Simulation summary

We ran HSE on a Sb_W center (next to 6 Se) in a sheet of ordered WSe₁.₇₅S₀.₂₅ (8.33% Sb substitution) (remark: doubtful: the k-mesh, or the interpolation on it, may be too coarse) and found that its EA is 4.67 eV.

We ran GGA-PBEsol on CaZnO₂(112̄0) (space group R3̄m) (6.4 Å thick film) and found that its EA is 2.64 eV.

When ordered Ga₀.₄Al₀.₆Sb(100) (space group Imm2) (4.4 Å thick film) is calculated with GGA-PBEsol, the EA is 3.79 eV.

When a 2D sheet of CdCl₂ (space group R3̄m) (1L) is calculated with r2SCAN+D3(BJ), the EA is 3.79 eV.

When a 2D sheet of 1T-HfS₂ (N = 2 layers) is calculated with r²SCAN, the EA is 5.17 eV.

We ran HSE on a 2D sheet of WS₂ and found that its EA is 3.80 eV.

When a 2D sheet of MoSeTe (space group Pnma) (N = 3 layers) is calculated with LDA, the EA is 4.17 eV.

When TiO₂(001) (space group Pnma) (18.0 Å thick film) is calculated with GGA-PBEsol, the EA is 3.96 eV. Experiment gives TiO2 (phase not stated) an electron affinity of 4.1 eV (from conduction band minimum versus vacuum).

When a 2D sheet of HfZrSnSe₆ is calculated with optB88-vdW, the EA is 5.50 eV.

We ran GGA-PBE on the (110) surface of chalcopyrite ZnGeP2 (space group I-42d) (3.8 Å film) and found that its EA is 4.35 eV. Experimentally, ZnGeP2 (I-42d) has an electron affinity of 3.58 eV.

We ran GGA-PBE on the (100) surface of Cs5Sr2BiSb2 (space group I4mm) (12.0 Å film) and found that its EA is 2.02 eV.

We ran GGA-PBE on the (11-20) surface of alpha-LiAlO2 (space group R-3m) (4.2 Å film) and found that its EA is 2.75 eV.